| Crystal | Symmetry | Case | measured | Theory | Remark | Electron effective mass [m_0] |
|---|---|---|---|---|---|---|
| CsMnCl3 | Pm-3m | - | - | HSE06 | - | 0.35 |
| Na₃NO₃Se | R3c | in the unit cell of Ag₃NO₃Se | - | vdW-DF-cx | - | 0.45 |
| C₃H₈ClNO₄ | P2₁/c | pressure: 1 GPa | - | rVV10 | - | 1.48 |
| C16H4Cl4N4 | P-1 | at 6 GPa | - | LDA | - | 1.08 |
| Rb₂CaSe₂O₈ | R3̄m | (0001)-plane biaxial strain: -2.25% | - | TASK | - | 0.68 |
| C₂₆H₁₀F₂N₄S₂ | P1̄ | pressure: 1 GPa | - | HLE17 | doubtful | 1.54 |
| Ag3AuCd2O8 | P-1 | -3.6% biaxial strain in the (010) plane, other dimensions held | - | r2SCAN | doubtful | 2.15 |
| magnesium gallium sulfide (MgGa₂S₄) | R3m | - | - | optB88-vdW | - | 0.08 |
| hafnium titanium molybdenum oxide (HfTiMo₂O₁₀) | P1̄ | - | - | r2SCAN | - | 1.17 |
| lead lanthanum silver selenide (PbLaAgSe₃) | P2₁/m | - | - | PBEsol | - | 0.54 |
| magnesium zinc carbide (MgZnC) | P4₂22 | - | - | vdW-DF3-opt1 | - | 0.08 |
| tantalum niobium oxide (TaNbO₅) | Pm | +2.4% biaxial strain in (001), no Poisson relaxation | - | r2SCAN | doubtful | 0.51 |
| wurtzite CdTe | P63mc | -0.8% biaxial strain in the (10-10) plane | unstrained CdTe (F-43m): electron mass = 0.11 m_e (298 K) | PBEsol | - | 0.06 |
| tin zirconium oxide (SnZrO₃) | P4mm | ε = +1% along [110], all other strain components zero | - | r2SCAN | - | 0.34 |
| zircon-type LuVO4 | I41/amd | - | - | PBEsol | - | 1.09 |
| rubidium nickel chloride (Rb₂NiCl₅) | I4mm | - | - | HISS | - | 2.13 |